First-principles data

RuTi [Pm-3m], Mo impurity, chemical potentials bounded by the elemental phases or spontaneous vacancy formation, competing compounds not considered / RPBE on r2SCAN geometries (remark: the same calculation in r2SCAN missed its lab check; this route is in doubt) / activation energy for Ru-vacancy-mediated diffusion at equilibrium under Ru-rich conditions, referenced to the most stable site 7.01 eV / activation energy for Ru-vacancy-mediated diffusion at equilibrium under Ti-rich conditions, referenced to the most stable site 5.03 eV
fluorosilicate glass (SiOF) with 7% F (modelled as Si36F8O68), one triplet O2 molecule / r2SCAN+rVV10 (remark: not checked against measurements; the glass is a bond-switching model; the search can miss sites where the gas takes an electron or reacts) / solution energy at the most stable site (relative to the free gas, negative if bound, median of 5 cells) -0.31 eV / median of the minimum-energy-site solution energies of 5 cells (ZPVE included, free gas as reference, negative means bound) -0.29 eV
gaseous Ir(PH3), name: (phosphine)iridium / B2GP-PLYP-D3(BJ)//ωB97X-D3(BJ) (remark: not checked against measurements) / first vertical ionization energy 7.61 eV / adiabatic ionisation potential (AIP) 7.49 eV / E(neutral) − E(anion) with both at the neutral equilibrium geometry 0.54 eV
bare W(110) vs. amorphous Si3N4, NH2 and NH densities 4.3 and 4.3 nm⁻², initial uptake of bis(tert-butylimido)bis(dimethylamido)molybdenum after the inhibitor 3-hexyne (100 Pa; a layer with a one-molecule gap in each cell wherever it stays), precursor pressure of 10 Pa / transition-state theory on r2SCAN+rVV10 (no better than guessing on published processes) (remark: this method missed its lab check on sticking probabilities; first steps on ideal surfaces, not a film's selectivity; one patch of a glass that a learned potential made; the limits are for a further step that takes 1 s or no time; the slab has a lower form; this approach missed its lab check on selectivity; uptake on W(110) is rough) / lower limit of log10 r_uptake(W(110)) − log10 r_uptake(Si3N4) at 150 °C -55.3 / lower limit of log10 r_uptake(W(110)) − log10 r_uptake(Si3N4) at 250 °C -45.0 / lower limit of log10 r_uptake(W(110)) − log10 r_uptake(Si3N4) at 350 °C -38.0 / upper bound for the uptake rate on W(110) relative to that on Si3N4, as log10, at 150 °C -42.8 / upper bound for the uptake rate on W(110) relative to that on Si3N4, as log10, at 250 °C -34.9 / upper bound for the uptake rate on W(110) relative to that on Si3N4, as log10, at 350 °C -29.5